Computed values

formula; symmetry; system; theory; remark; mean density of states in a window of roughly ±0.2 eV centred on EF [states/eV per atom]
AgIn4 intermetallic; I4/mmm; (110) surface plane, d_slab = 9.3 Å; HSE06; doubtful; 0.370